Computed values

| formula | space group | method | result |
|---|---|---|---|
| Ru<sub>7</sub>Al<sub>2</sub> | P-3m1 | PET-OMat-S (machine-learned potential) | shear modulus (Hill average) 92.28 GPa; Young's modulus (Hill average) 244.9 GPa; elastic constant C11 402.7 GPa; elastic constant C12 189.0 GPa; elastic constant C13 134.5 GPa; elastic constant C33 406.9 GPa |
| ordered BiBr<sub>2</sub>I<sub>0.5</sub>Cl<sub>0.5</sub> | Cm | rVV10 | shear modulus (Hill average) 5.97 GPa; Young's modulus (Hill average) 15.63 GPa; Poisson's ratio (Hill average) 0.308 |
| RbScTe<sub>2</sub> | R-3m | PET-OMat-S (machine-learned potential) | shear modulus (Hill average) 17.58 GPa; Young's modulus (Hill average) 43.89 GPa; elastic constant C11 53.36 GPa; elastic constant C12 14.62 GPa; elastic constant C13 18.06 GPa; elastic constant C33 53.47 GPa |
| Li<sub>4</sub>Sr<sub>3</sub>SnSiN<sub>6</sub> | Cm | PBEsol | shear modulus (Hill average) 46.29 GPa; Young's modulus (Hill average) 117.0 GPa; Poisson's ratio (Hill average) 0.264; longitudinal speed of sound in a polycrystal 5.743 km/s; transverse speed of sound in a polycrystal 3.252 km/s |